DFT results

PbGeTe3 (space group P-31m); optB86b-vdW; heat of formation: -0.1 eV per atom
Cs6OTe2 (space group P-3m1); PET-OMat-S (machine-learned potential); G_VRH: 5.27 GPa; E_Hill: 13.74 GPa; elastic constant C11: 22.03 GPa; elastic constant C12: 7.40 GPa; elastic constant C13: 7.48 GPa; elastic constant C33: 16.68 GPa